First-principles data

* Ba3SrCu2As2O2 in Pm: SOGGA11 hole conductivity effective mass (directional harmonic mean) 0.390 m₀, energy of mixing ΔE_mix (reference states: Ba₂CuAsO and Sr₂CuAsO, both in space group P21/m) 8.470 meV/atom
* hexagonal PdTiSi in P6̄2m: PET-MAD-S 1.6 (machine-learned potential) isotropic shear modulus μ (Hill approximation) 83.07 GPa, E_VRH 214.2 GPa, elastic stiffness constant C11 282.3 GPa, elastic stiffness constant C12 102.2 GPa, elastic stiffness constant C13 133.0 GPa, elastic stiffness constant C33 228.2 GPa
* cubic PdBi₂ in Fm3̄m, magnesium on the bismuth site (Mg(Bi)), 1 in every 16 substituted: r²SCAN (remark: doubtful) ΔE_sub -0.5 eV
* tetragonal ordered In₀.₄Al₀.₆Sb in I4̄m2, neutral aluminum vacancy (V(Al)) (site 2 of 2), 30-atom supercell, elemental reference states: r²SCAN defect formation energy 3.0 eV
* Ca₄Sr₈Ba, (100) film, ~7 Å thick, indexed on the ordered crystal's axes, outermost Ca replaced by Na: HSE computed E_g 0.0 eV
* RhAgTe4 in P2/m, (100) surface, 5.1 Å film: PBEsol+DMFT maximum PM-phase persistent d-shell moment 0.030 μB, largest instantaneous d-shell moment m_inst 1.147 μB, m*/m_band 1.005
* tetragonal NiK₂Br₅ in I4mm, selenium on the bromine site (Se(Br)) (5-fold site), 1 in every 20 substituted: HSE (remark: doubtful) computed maximum bandgap in the neighbourhood of the Fermi energy 0.872 eV
* monoclinic ordered Hg₀.₄Zn₀.₆Te in Cm: LDA (remark: doubtful: the gap is so narrow that the bands may be inverted) hole conductivity effective mass (directional harmonic mean) 0.057 m₀
* trigonal ordered Sn₀.₅Si₁.₅GeC in P3m1: r²SCAN cell length a 3.605 Å, cell parameter along the c axis 24.07 Å
* rhombohedral In₄CdP₄Se(112̄0) slab in R3m, 6.3 Å thick layer: r²SCAN valence band maximum below the vacuum level 5.5 eV
* tetragonal Ga₂Se₂Te in I4₁md, arsenic on the tellurium site (As(Te)), 1 in every 6 substituted: HISS computed maximum bandgap in the neighbourhood of the Fermi energy 1.603 eV, computed HOMO-LUMO gap 1.603 eV, net spin magnetic moment per cell 1 μB, largest local spin magnetic moment μ_spin 0.468 μB
* orthorhombic Al₆Cu₅Ni in Cmmm: GGA-PBEsol V/N 13 Å3/atom
* tetragonal Ga₆RhSr in P4/mmm, neutral gallium vacancy (V(Ga)) (9-fold site), 32-atom supercell, elemental reference states: MACE-MPA-0 (machine-learned potential) defect formation energy 1.6 eV
* hexagonal AlLa₃BeS₇ in P6₃: HISS computed maximum bandgap in the neighbourhood of the Fermi energy 3.445 eV, computed HOMO-LUMO gap 3.445 eV
* orthorhombic PdCo₉B₄P₂ in Cmme, mid pair: SOGGA (remark: doubtful: it includes the strain energy of another functional's geometry) binding energy E_b of the defect pair (negative for attraction) -0.149 eV
* purpurite (MnPO₄), titanium on the manganese site (Ti(Mn)), 12.5% Ti doping: r²SCAN (remark: not the ground state) cell length a 9.717 Å, unit-cell parameter b 5.938 Å, cell parameter along the c axis 4.828 Å, average distance from the impurity site to the 4 nearest atoms 1.922 Å, relative change in volume per atom 0.529 %
* monoclinic ordered Cs₀.₂Rb₀.₈F in C2/m: r2SCAN0 computed maximum bandgap in the neighbourhood of the Fermi energy 8.526 eV, computed HOMO-LUMO gap 8.526 eV
* Sr2Pt6BP in R-3m: GGA-PBEsol electronic density of states near the Fermi level (within about 0.4 eV) 0.353 states/eV per atom
* cubic IrMoTaTi(110) slab in F4̄3m, 8.9 Å thick layer: BEEF-vdW (remark: doubtful: it includes the strain energy of another functional's geometry) surface energy γ 2.8 J/m²
* tetragonal Ba₂SbTe₅ in I4mm, tin on the antimony site (Sn(Sb)), 1 in every 4 substituted: r²SCAN cell length a 8.345 Å, cell parameter along the c axis 8.819 Å, average distance from the impurity site to the 5 nearest atoms 2.978 Å, relative change in volume per atom -0.194 %
* tetragonal ordered Cd₀.₆Zn₀.₄Te(100) slab in I4̄m2, 8.9 Å thick layer: rev-vdW-DF2 EA 3.8 eV
* β-Ni₂P₂O₇(110) slab, 5.0 Å thick layer: BEEF-vdW (remark: not the ground state) total magnetic moment per atom 0.4 μB per atom
* Rb2TlBr3 in Immm, (010) surface, 10.1 Å film: GGA-PBEsol EA 1.7 eV
* ScMnGe in I4/mmm, (001) surface, 13.4 Å film: mBEEF total magnetic moment per atom 0.6 μB per atom
* monoclinic Sn₃TeSe₃ in P2₁/m, neutral selenium-on-tellurium antisite (Se(Te)), supercell of 28 atoms: r2SCAN+rVV10+SOC electronic density of states near the Fermi level (within about 0.4 eV) 0.335 states/eV per atom
* ilmenite-type MnNaCl₃(101̄1) slab, 10.8 Å thick layer: HSE EA 2.1 eV
* trigonal Na₆OTe₂(101̄0) slab in P3̄m1, 5.9 Å thick layer: HSE valence band maximum below the vacuum level 5.0 eV
* monoclinic Ru₃Cu₂O₈(100) slab in C2/m, 4.7 Å thick layer: PBEsol+SOC vacuum work function 5.3 eV
* monoclinic SnVS₂Se₂ in Pm, bismuth on the tin site (Bi(Sn)) (next to 1 S and 5 Se), 25% Bi doping: rVV10 cell length a 6.653 Å, unit-cell parameter b 3.629 Å, cell parameter along the c axis 11.61 Å, average distance from the impurity site to the 6 nearest atoms 2.835 Å, relative change in volume per atom 1.542 %
* monoclinic Sc₆As₅Se in C2/m, neutral selenium-on-arsenic antisite (Se(As)) (site 3 of 3), 36-atom supercell, elemental reference states: SevenNet-l3i5 (machine-learned potential) defect formation energy -0.6 eV
* V4WRu in P4/mmm, (101) surface, 11.3 Å film: r2SCAN+SOC (remark: doubtful: it includes the strain energy of another functional's geometry) surface energy γ 3.2 J/m²
* Au8Ga3Sn2 in C2/m, Zn substituting for Ga (8-fold site), 1 in 6: HSE electronic density of states near the Fermi level (within about 0.4 eV) 0.266 states/eV per atom